Within r2SCAN+rVV10, an S atom (bonded to 2 O, and to Ni of the surface) of intact adsorbed SO2 on pristine NiSi(010) in the Pnma setting with b as the smallest lattice parameter (coverage 0.89 per nm²) (remark: the thin slab distorts; the surface is metastable, as it has a lower form) is found to have a minimum bond distance r_min(S–O) of 1.62 Å, a longest S–O bond of 1.63 Å, a d(S–Ni_surf) of 2.30 Å and a height h above the top non-H atom of the adsorbate-free slab of 1.8 Å.